Simulation summary

silyl-transfer reaction AlCl3 + SiHCl3 → Al(SiCl3)Cl2 + HCl in the gas phase; ωB97X-D3(BJ); Al–Cl bond distance (reacting bond, first reactant): 2.07 Å; MBO(Al–Cl) for the reacting bond in the first reactant: 1.27; atomic charge of Al in the first reactant from Hirshfeld population analysis: 0.54 e; reacting H-Si bond distance in reactant 2: 1.47 Å; second-reactant Mayer bond order for the H–Si bond that undergoes reaction: 0.94
reactant-side complex (gas-phase ligand exchange, SiH$_{2}$Cl$_{2}$ + AlH$_{3}$ → SiH$_{3}$Cl + AlH$_{2}$Cl), singlet state; ωB97X-D3(BJ); d(Al–Cl) for the bond formed by the reaction: 2.49 Å; Mayer bond order of the new Al–Cl bond made by the reaction: 0.36
AlHCl2···AlH2Cl product complex formed by gas-phase ligand exchange between AlCl3 and AlH3, spin singlet; ωB97X-D3(BJ); r_Al–Cl (bond cleaved in the reaction): 2.26 Å; Mayer bond index of the Al-Cl bond that the reaction cleaves: 0.69; r_Al–H (bond cleaved in the reaction): 4.24 Å; Mayer bond index of the Al-H bond that the reaction cleaves: 0.00; d(Al–H) for the bond formed by the reaction: 1.56 Å; Mayer bond order of the new Al–H bond made by the reaction: 0.97
gaseous AlCl2(NH3), name: amminedichloroaluminium; ωB97X-D3(BJ); Al(center)–Cl(ligand) distance: 2.144 Å; distance between the aluminum and nitrogen atoms: 2.047 Å; Cl–Al–Cl interatomic angle: 114 °; Cl–Al–N interatomic angle: 96 °
abstraction saddle point of the gas-phase reaction Al(CH$_{3}$)$_{2}$Cl + CH$_{3}$ → Al(CH$_{3}$)$_{2}$ + CH$_{3}$Cl, doublet-state reaction; ωB97X-D3(BJ); d(Al–Cl) of the breaking bond: 2.27 Å; MBO(Al–Cl) for the breaking bond: 0.81; interatomic distance R(C-Cl) of the incipient bond: 1.96 Å; Mayer bond order of the forming C-Cl bond: 0.64
gaseous AlCl(OSiMe3)⁻, singlet, anion of: chloro(trimethylsiloxo)aluminium; ωB97X-D3(BJ); distance between the aluminum and chlorine atoms: 2.337 Å; distance between the aluminum and oxygen atoms: 1.768 Å; Cl–Al–O interatomic angle: 98 °
product complex (PC) for the ligand exchange MoOCl$_{3}$(g) + Al(CH$_{3}$)$_{3}$(g) → MoO(CH$_{3}$)Cl$_{2}$(g) + Al(CH$_{3}$)$_{2}$Cl(g), S = 1/2; ωB97X-D3(BJ); d(Al–Cl) for the bond formed by the reaction: 2.28 Å; Mayer bond order of the new Al–Cl bond made by the reaction: 0.61
MoOCl$_{4}$ + AlH(CH$_{3}$)$_{2}$ → MoH(O)Cl$_{3}$ + Al(CH$_{3}$)$_{2}$Cl TS (ligand exchange, gas phase), singlet PES, step 2/2; ωB97X-D3(BJ); d(Al–Cl) for the bond formed by the reaction: 2.18 Å; Mayer bond order of the new Al–Cl bond made by the reaction: 0.86
pre-reactive complex in the gas-phase reaction of AlCl3 with HN(CH3)2 forming Al(N(CH3)2)Cl2 and HCl, spin singlet; ωB97X-D3(BJ); r_Al–Cl (bond cleaved in the reaction): 2.11 Å; Mayer bond index of the Al-Cl bond that the reaction cleaves: 1.14; r_H–N (bond cleaved in the reaction): 1.02 Å; Mayer bond index of the H-N bond that the reaction cleaves: 0.93; d(Al–N) for the bond formed by the reaction: 1.99 Å; Mayer bond order of the new Al–N bond made by the reaction: 0.63
ligand-transfer intermediate in the gas-phase reaction ZnCl$_{2}$ + AlI$_{3}$ → ZnClI + AlClI$_{2}$, singlet state, old and new bonds both present; ωB97X-D3(BJ); d(Al–Cl) for the bond formed by the reaction: 2.18 Å; Mayer bond order of the new Al–Cl bond made by the reaction: 0.89
an intermediate of the gas-phase ligand exchange WCl6 + AlI3 → WCl5I + AlClI2, singlet, with both the old and the new bonds, off the path; ωB97X-D3(BJ); d(Al–Cl) for the bond formed by the reaction: 2.21 Å; Mayer bond order of the new Al–Cl bond made by the reaction: 0.79
ligand-transfer intermediate in the gas-phase reaction MoCl$_{5}$ + AlI$_{3}$ → MoCl$_{4}$I + AlClI$_{2}$, doublet, with both the old and the new bonds; ωB97X-D3(BJ); d(Al–Cl) for the bond formed by the reaction: 2.23 Å; Mayer bond order of the new Al–Cl bond made by the reaction: 0.73
product complex (PC) for the ligand exchange MoCl$_{4}$(g) + AlI$_{3}$(g) → MoCl$_{3}$I(g) + AlClI$_{2}$(g), triplet state; ωB97X-D3(BJ); d(Al–Cl) for the bond formed by the reaction: 2.19 Å; Mayer bond order of the new Al–Cl bond made by the reaction: 0.80
the reactant complex of the gas-phase ligand exchange MoOCl4 + AlH(CH3)2 → MoH(O)Cl3 + Al(CH3)2Cl, singlet; ωB97X-D3(BJ); d(Al–Cl) for the bond formed by the reaction: 2.32 Å; Mayer bond order of the new Al–Cl bond made by the reaction: 0.49
gaseous AlCl(AsH3)⁺, doublet, cation of: (arsine)chloroaluminium; ωB97X-D3(BJ); distance between the aluminum and chlorine atoms: 2.057 Å; distance between the aluminum and arsenic atoms: 2.551 Å; As–Al–Cl interatomic angle: 103 °
gaseous AlCl2(OSiMe3), name: dichloro(trimethylsiloxo)aluminium; ωB97X-D3(BJ); Al(center)–Cl(ligand) distance: 2.072 Å; distance between the aluminum and oxygen atoms: 1.662 Å; Cl–Al–Cl interatomic angle: 119 °; smallest chlorine–aluminum–oxygen angle: 120 °; θ$_{max}$(Cl–Al–O): 121 °
reactant-side complex (gas-phase ligand exchange, BCl$_{3}$ + Al(C$_{2}$H$_{5}$)$_{3}$ → BCl$_{2}$CH$_{2}$CH$_{3}$ + Al(C$_{2}$H$_{5}$)$_{2}$Cl), singlet state; ωB97X-D3(BJ); d(Al–Cl) for the bond formed by the reaction: 2.73 Å; Mayer bond order of the new Al–Cl bond made by the reaction: 0.20
reactant-side complex (gas-phase ligand exchange, ZrCl$_{4}$ + Al(CH$_{3}$)$_{3}$ → Zr(CH$_{3}$)Cl$_{3}$ + Al(CH$_{3}$)$_{2}$Cl), singlet state; ωB97X-D3(BJ); d(Al–Cl) for the bond formed by the reaction: 2.25 Å; Mayer bond order of the new Al–Cl bond made by the reaction: 0.69
gaseous AlCl2(OH2)⁺, singlet, cation of: aquadichloroaluminium; ωB97X-D3(BJ); Al(center)–Cl(ligand) distance: 2.022 Å; distance between the aluminum and oxygen atoms: 1.851 Å; Cl–Al–Cl interatomic angle: 144 °; Cl–Al–O interatomic angle: 108 °
gaseous AlCl2(NEt2)⁺, doublet, cation of: dichloro(diethylamido)aluminium; ωB97X-D3(BJ); Al(center)–Cl(ligand) distance: 2.041 Å; distance between the aluminum and nitrogen atoms: 1.900 Å; Cl–Al–Cl interatomic angle: 133 °; Cl–Al–N interatomic angle: 114 °
intermediate of the gas-phase ligand exchange RhCl(CO)2 + Al(N(CH3)2)3 → Rh(N(CH3)2)(CO)2 + Al(N(CH3)2)2Cl, singlet state, old and new bonds both present; ωB97X-D3(BJ); d(Al–Cl) for the bond formed by the reaction: 2.28 Å; Mayer bond order of the new Al–Cl bond made by the reaction: 0.64
gas-phase protolysis Al(CH3CH(CH3)O)(CH3)2 + HCl → Al(CH3)2Cl + CH3CH(CH3)OH; ωB97X-D3(BJ); newly formed Al–Cl bond distance in product 1: 2.11 Å; Al–Cl Mayer bond order in the first product (new bond): 1.14; q$_{Hirshfeld}$(Al) in product 1: 0.58 e; distance between the newly bonded H and O atoms in the second product: 0.96 Å; H–O Mayer bond order in the second product (new bond): 0.98
reactant-side complex (gas-phase ligand exchange, TaCl$_{5}$ + AlH(CH$_{3}$)$_{2}$ → TaHCl$_{4}$ + Al(CH$_{3}$)$_{2}$Cl), singlet state; ωB97X-D3(BJ); d(Al–Cl) for the bond formed by the reaction: 2.25 Å; Mayer bond order of the new Al–Cl bond made by the reaction: 0.65
gaseous AlCl2(OiPr), name: dichloro(isopropoxo)aluminium; ωB97X-D3(BJ); Al(center)–Cl(ligand) distance: 2.082 Å; distance between the aluminum and oxygen atoms: 1.666 Å; Cl–Al–Cl interatomic angle: 118 °; smallest chlorine–aluminum–oxygen angle: 119 °; θ$_{max}$(Cl–Al–O): 123 °
ligand-transfer intermediate in the gas-phase reaction CoCl$_{2}$ + AlH$_{3}$ → CoHCl + AlH$_{2}$Cl, quartet, with both the old and the new bonds; ωB97X-D3(BJ); d(Al–Cl) for the bond formed by the reaction: 2.29 Å; Mayer bond order of the new Al–Cl bond made by the reaction: 0.61
pre-reactive complex for the protonolysis reaction AlCl3 + N2H4 → Al(NH2NH)Cl2 + HCl in the gas phase, spin singlet; ωB97X-D3(BJ); r_Al–Cl (bond cleaved in the reaction): 2.11 Å; Mayer bond index of the Al-Cl bond that the reaction cleaves: 1.13; r_H–N (bond cleaved in the reaction): 1.02 Å; Mayer bond index of the H-N bond that the reaction cleaves: 0.97; d(Al–N) for the bond formed by the reaction: 1.98 Å; Mayer bond order of the new Al–N bond made by the reaction: 0.70
the product complex of the gas-phase silylation Al(CH3)2Cl + SiH4 → Al(SiH3)(CH3)2 + HCl, singlet; ωB97X-D3(BJ); r_Al–Cl (bond cleaved in the reaction): 2.66 Å; Mayer bond index of the Al-Cl bond that the reaction cleaves: 0.28; r_H–Si (bond cleaved in the reaction): 2.82 Å; Mayer bond index of the H-Si bond that the reaction cleaves: 0.02; d(Al–Si) for the bond formed by the reaction: 2.46 Å; Mayer bond order of the new Al–Si bond made by the reaction: 0.84
an intermediate of the gas-phase ligand exchange MoOCl4 + Al(C2H5)3 → MoO(C2H5)Cl3 + Al(C2H5)2Cl, singlet, with both the old and the new bonds, off the path; ωB97X-D3(BJ); d(Al–Cl) for the bond formed by the reaction: 2.30 Å; Mayer bond order of the new Al–Cl bond made by the reaction: 0.49
gaseous AlCl2(OtBu)⁻, doublet, anion of: (tert-butoxo)dichloroaluminium; ωB97X-D3(BJ); Al(center)–Cl(ligand) distance: 2.221 Å; distance between the aluminum and oxygen atoms: 1.738 Å; Cl–Al–Cl interatomic angle: 105 °; Cl–Al–O interatomic angle: 110 °
ligand-transfer intermediate in the gas-phase reaction WOCl$_{4}$ + Al(CH$_{3}$)$_{3}$ → WO(CH$_{3}$)Cl$_{3}$ + Al(CH$_{3}$)$_{2}$Cl, singlet state, old and new bonds both present; ωB97X-D3(BJ); d(Al–Cl) for the bond formed by the reaction: 2.29 Å; Mayer bond order of the new Al–Cl bond made by the reaction: 0.54
gaseous AlCl2(AsH3)⁺, singlet, cation of: (arsine)dichloroaluminium; ωB97X-D3(BJ); Al(center)–Cl(ligand) distance: 2.031 Å; distance between the aluminum and arsenic atoms: 2.479 Å; smallest arsenic–aluminum–chlorine angle: 111 °; θ$_{max}$(As–Al–Cl): 112 °; Cl–Al–Cl interatomic angle: 138 °
the product complex of the gas-phase ligand exchange RhCl(CO)2 + AlI3 → RhI(CO)2 + AlClI2, singlet; ωB97X-D3(BJ); d(Al–Cl) for the bond formed by the reaction: 2.10 Å; Mayer bond order of the new Al–Cl bond made by the reaction: 1.18